Calculated properties

According to r2SCAN, Ti₂Rh₉Ir (space group P4/mmm) has a bulk modulus B of 268 GPa.